Ga₂AlN₃ [P3m1], +1% biaxial strain in the (0001) plane by DFT-PBE → average electron effective mass 0.19 mₑ
cadmium telluride [Cmc2₁] by DFT-PBE → average electron effective mass 0.06 mₑ [experiment: CdTe (zincblende, F-43m): electron mass = 0.11 m_e (300 K)]
Si₂As₂O [Cmc2₁] by DFT-PBE → average electron effective mass 0.43 mₑ
cassiterite (tin dioxide), -0.5% biaxial strain in the (001) plane by PBEsol+SOC → average electron effective mass 0.18 mₑ [experiment: unstrained SnO2 (P42/mnm): electron mass = 0.3 m_e (density-of-states)]
C [Fd-3m] by DFT-PBEsol → average electron effective mass 0.40 mₑ [experiment: electron mass = 0.386 m_e (diamond, single crystal, conductivity, time-resolved cyclotron resonance)]
copper(I) chloride [F4̄3m], on the lattice of CuBr by GLLB-SC → average electron effective mass 0.32 mₑ [experiment: unstrained CuCl (zinc blende, F-43m): electron mass = 0.42 m_e]
c-boron phosphide by DFT (LDA) → average electron effective mass 0.31 mₑ [experiment: electron mass = 0.67 m_e (zincblende, 300 K)]
Li₂SiN₂ [I4/mmm] by DFT-PBEsol → average electron effective mass 0.34 mₑ
berndtite (tin disulfide) [P3̄m1], -2% biaxial strain in the (0001) plane by PBE+D3(BJ) → average electron effective mass 0.38 mₑ
3C-silicon carbide, +3% biaxial strain in the (110) plane by SCAN → average electron effective mass 0.30 mₑ [experiment: unstrained SiC (zincblende, F-43m): electron mass = 0.31 m_e]
ScInN2 [P-4m2] by rSCAN → average electron effective mass 0.28 mₑ
T2-MgAl₂C₂, +0.8% biaxial strain in the (11-20) plane by PBE+D3(BJ) → average electron effective mass 0.36 mₑ
GeSiO₄ [Cmmm], on the lattice of SnSiO4 by DFT-r2SCAN → average electron effective mass 0.24 mₑ
InAl2PAs2 [I-4m2] by DFT-r2SCAN (remark: doubtful) → average electron effective mass 0.16 mₑ
InAlN₂ [R3m], -0.8% biaxial strain in the (0001) plane by DFT-PBE → average electron effective mass 0.14 mₑ
ScInYN₃ [P3m1] by DFT-PBEsol → average electron effective mass 0.47 mₑ
fluorite calcium fluoride by DFT-PBEsol → average electron effective mass 0.55 mₑ
cubic ceria by WC (remark: doubtful) → average electron effective mass 3.45 mₑ
zinc-blende ZnS, at 9 GPa by DFT-PBEsol → average electron effective mass 0.19 mₑ [experiment: ZnS (zincblende, F-43m) at ambient pressure: electron mass = 0.34 m_e (average mass at zone centre)]
CdCS₃ [R3̄c] by DFT-PBE → average electron effective mass 0.51 mₑ
HfPdPb [F4̄3m] by DFT-PBEsol (remark: doubtful: the gap is so narrow that the bands may be inverted) → average electron effective mass 0.48 mₑ
rhombohedral sodium azide, +3% uniaxial strain along [0001], other dimensions held by mBJ → average electron effective mass 2.08 mₑ
GeSi₃ [P3m1], -0.5% uniaxial strain along [0001] by DFT-PBEsol (remark: doubtful: the gap is so narrow that the bands may be inverted) → average electron effective mass 0.27 mₑ
β-cristobalite-type germanium dioxide [I4̄2d] by mBJ → average electron effective mass 0.67 mₑ